Simulation summary

- wurtzite GaN, Al–Ca defect pair ($\mathrm{Al_{Ga}}$–$\mathrm{Ca_{Ga}}$), charge 0, spin 1/2, about C1 symmetry, nucleus: Ga with 4 N at 1.93 to 1.95 Å, 3.38 Å from the atom with the most spin: PBEsol on HSE06 geometries quadrupole coupling eQVzz/h of ⁶⁹Ga -2.41 MHz, net spin on the atom (in its Voronoi cell) -0.001 electrons